First-principles data

When tris(tert-butoxy)(hydroxy)silane adsorbed on a full inhibitor layer of butanethiol (bound by BuSH → C4H9S* + ½ H2; 6.1 per nm²), less one molecule per cell, on bare W(110) slab (surface cell area 1.48 nm²) is calculated with transition-state theory on optB88-vdW//r²SCAN+rVV10 (remark: not checked against measurements; the reference layer relaxed to a lower form; with estimated vibrations), the log10 of the rate constant of molecular desorption in s⁻¹ (150 °C) is 9.0, the log10 of the rate constant of molecular desorption in s⁻¹ (250 °C) is 11.0 and the log10 of the rate constant of molecular desorption in s⁻¹ (350 °C) is 12.4.
We ran r²SCAN+rVV10 on the reaction O-H* + Mn(iPr-amd)2 → O-Mn(iPr-amd)* + HiPr-amd (Mn(iPr-amd)2 = bis(N,N'-diisopropylacetamidinato)manganese) at a full inhibitor layer of (dimethylamino)trimethylsilane (bound by SiMe3(NMe2) + H* → SiC3H9* + C2H7N; 2.8 per nm²) on amorphous SiO2 with 4.1×10¹⁴ OH/cm² (surface cell area 1.45 nm²) (remark: not checked against measurements; a higher saddle may lie on the way; one patch of a glass that a learned potential made; the slab has a lower form) and found that its transition-state energy (relative to the separated reactants) is 2.13 eV and its activation barrier (from the adsorbed state) is 2.98 eV.
When HfCl4 adsorbed on a full inhibitor layer of hexafluoroacetylacetone (enol) (bound by Hhfac + OH* → C5HO2F6* + H2O; 2.5 per nm²), less one molecule per cell, on amorphous HfO2 with 6.7×10¹⁴ OH/cm² (surface cell area 1.19 nm²) is calculated with transition-state theory on r²SCAN+rVV10 (remark: not checked against measurements; one patch of a glass that a learned potential made; the reference layer relaxed to a lower form; with estimated vibrations), the Arrhenius activation energy of molecular desorption (250 °C) is 1.59 eV, the log10 of the prefactor of molecular desorption in s⁻¹ (250 °C) is 17.1, the log10 of the rate constant of molecular desorption in s⁻¹ (150 °C) is -1.8, the log10 of the rate constant of molecular desorption in s⁻¹ (250 °C) is 1.8 and the log10 of the rate constant of molecular desorption in s⁻¹ (350 °C) is 4.3.
We ran transition-state theory on r²SCAN+rVV10 on the reaction Ru(EtCp)(NC4H4) → C11H12NRu* + H* (by C-H scission, on the surface's metal atoms; Ru(EtCp)(NC4H4) = (ethylcyclopentadienyl)(pyrrolyl)ruthenium) on clean TiN(100) (1.16 nm² supercell, gas pressure 10 Pa) (remark: this method missed its lab check on sticking probabilities; a lower, reacted state exists; a structure isn't fully relaxed; assumes that the H is carried off) and found that its log10 of the net rate per site in s⁻¹, ignoring competing reactions (150 °C) is -9.9, its log10 of the net rate per site in s⁻¹, ignoring competing reactions (250 °C) is -5.5, its log10 of the net rate per site in s⁻¹, ignoring competing reactions (350 °C) is -2.4 and its log10 of the net rate per site in s⁻¹, ignoring competing reactions (450 °C) is -0.2.
We ran transition-state theory on optB88-vdW//r²SCAN+rVV10 on the reaction [C3H4F3S]* + HfCl4 → Cl* + [C3H4F3S]HfCl3 at a full inhibitor layer of CF3C2H4SH (bound by CF3C2H4SH → C3H4SF3* + ½ H2; 5.7 per nm²) on bare Ru(0001) (1.57 nm² cell, gas at 10 Pa) (remark: not checked against measurements; an inhibitor lifts off the surface, over an unknown barrier; from a constrained structure, not a true saddle; includes a rearrangement of the surface; the top may be a constrained point on the way into the layer; with estimated vibrations) and found that its Arrhenius activation energy of the reaction from the adsorbed state (250 °C) is 2.43 eV, its log10 of the rate constant of the reaction from the adsorbed state in s⁻¹ (250 °C) is -11.1 and its log10 of the reaction probability per collision (250 °C) is -24.5.
When the reaction [C2H4S2]H* + Ru(EtCp)2 → [C2H4S2]Ru(EtCp)* + EtCpH (Ru(EtCp)2 = bis(ethylcyclopentadienyl)ruthenium) at a full inhibitor layer of 1,2-ethanedithiol (bound by ethanedithiol → C2H5S2* + ½ H2; 6.1 per nm²), less one molecule per cell, on bare Cu(111) (1.48 nm² cell) is calculated with r²SCAN+rVV10 (remark: not checked against measurements; the reference layer relaxed to a lower form), the reaction energy (from the separated reactants to the adsorbed products) is -0.47 eV and the reaction energy (from the separated reactants to the separated products) is 1.64 eV.